Calculated properties

r2SCAN with spin–orbit coupling predicts that Ir2CrGe [I4/mmm] has an orbital moments (spins along c, Ge) of 0.001 μB and an orbital moments (spins along a, Ge) of 0.002 μB.
r2SCAN with spin–orbit coupling predicts that CsCr3Se3 [P63/m] has an orbital moments (spins along c, Se) of 0.004 μB.
r2SCAN with spin–orbit coupling gives CrFeRuAl [Imm2] an orbital moments (spins along b, Cr) of -0.014 μB, an orbital moments (spins along b, Ru) of 0.004 μB, an orbital moments (spins along b, Al) of -0.002 μB, an orbital moments (spins along c, Cr) of -0.011 μB and an orbital moments (spins along c, Fe) of 0.060 μB.
r2SCAN with spin–orbit coupling gives W2Mn3Si [P63/mmc] an orbital moments (spins along c, W) of 0.016 μB, an orbital moments (spins along c, Mn) of 0.027 μB and an orbital moments (spins along a, Mn) of 0.044 μB.
r2SCAN with spin–orbit coupling gives Fe3Ni2Pd3 [Pmmm] an orbital moments (spins along c, Ni) of 0.055 μB.
r2SCAN with spin–orbit coupling gives YMn3(BO3)4 [R3] an orbital moments (spins along c, Mn) of -0.011 μB and an orbital moments (spins along a, Mn) of -0.010 μB.
r2SCAN with spin–orbit coupling predicts that Co3RhAs4 [Pm] has an orbital moments (spins along [1 0 −0.42], Rh) of -0.005 μB.
r2SCAN with spin–orbit coupling predicts that FeCu4Au5 [P4/mmm] has an orbital moments (spins along c, Fe) of 0.056 μB and an orbital moments (spins along a, Fe) of 0.005 μB.
r2SCAN with spin–orbit coupling predicts that VCr2Ir5 [Immm] has an orbital moments (spins along b, V) of -0.013 μB.
r2SCAN with spin–orbit coupling gives Fe3InGe2 [P6/mmm] an orbital moments (spins along c, Fe) of 0.064 μB, an orbital moments (spins along c, In) of -0.002 μB, an orbital moments (spins along a, Fe) of 0.057 μB and an orbital moments (spins along a, In) of -0.007 μB.
r2SCAN with spin–orbit coupling gives MnFePd14 [P4/mmm] an orbital moments (spins along c, Mn) of 0.014 μB, an orbital moments (spins along c, Fe) of 0.054 μB, an orbital moments (spins along [110], Mn) of 0.015 μB and an orbital moments (spins along [110], Fe) of 0.062 μB.
r2SCAN with spin–orbit coupling gives Mn2Pd3Cu2 [C2/m] an orbital moments (spins along [−0.95 0 1], Mn) of 0.013 μB, an orbital moments (spins along [−0.95 0 1], Cu) of 0.002 μB and an orbital moments (spins along b, Mn) of 0.013 μB.